transition-state theory on r2SCAN+rVV10 gives the reaction C11H19O2* + H* → Hthd at a full inhibitor layer of 2,2,6,6-tetramethyl-3,5-heptanedione (enol) (bound by Hthd + OH* → C11H19O2* + H2O; 1.4 per nm²) on a-SiO2 slab with 4.1 surface OH per nm² (surface cell area 1.45 nm²) (remark: this method missed its lab check on layers' densities and losses; one patch of a glass that a learned potential made; the reference surface relaxed to a lower form; the slab has a lower form) a log10 of the first-order rate constant for desorption of the gaseous product in s⁻¹ at 250 °C of 7.8.